DFT results

Calculations on Ta2CrMn8Al (space group Cm) with DFT-r2SCAN yield an average QTAIM atomic volume of Ta of 16.5 Å3, an average QTAIM atomic volume of Cr of 13.5 Å3, an average QTAIM atomic volume of Mn of 13.7 Å3 and an average QTAIM atomic volume of Al of 12.1 Å3.
Calculations on Rh2TeSeBr2 (space group Cm) with r2SCAN+rVV10 yield a formation energy per atom of -0.54 eV atom⁻¹.
With DFT-r2SCAN, we obtain for Ir2PdZn4 (space group I4/mmm) an intraband plasma frequency of 4.48 eV, a r.m.s. Fermi speed of 8.23 ×10⁵ m/s, a ρλ of 21.3 ×10⁻¹⁶ Ω m², a lowest Drude plasma frequency of 3.57 eV, a maximum plasma frequency of 4.87 eV and a ρλ product along the best axis of 18.4 ×10⁻¹⁶ Ω m².
With DFT-r2SCAN, we obtain for ScIrPtAl intermetallic (space group F$\bar{4}$3m) a formation energy per atom of -1.08 eV atom⁻¹.
With r2SCAN+rVV10, we obtain for Ba1 Br1 S1 Tl1 (space group R3m) a volume per atom of 35.0 A^3/atom.
Calculations on LaMgNiSn$_2$ intermetallic (space group P4/nmm) with DFT-r2SCAN yield a real dielectric function ε$_1$(633 nm) of 1.8 and an ε$_2$ at 633 nm of 20.
With DFT-r2SCAN, we obtain for Ni2PdSb6 (space group P-31m) an interband ε$_2$ at 0.5 eV of 38, an interband ε$_2$ at 0.75 eV of 46, an interband ε$_2$ at 1 eV of 47, an interband ε$_2$ at 1.25 eV of 46, an interband ε$_2$ at 1.5 eV of 44 and an interband ε$_2$ at 2 eV of 37.
Calculations on Y2IrSn (space group P21/m) with DFT-r2SCAN yield a reflectance at 450 nm of 40 %, a reflectance at 550 nm of 46 %, a reflectance at 633 nm of 51 % and a reflectance at 650 nm of 52 %.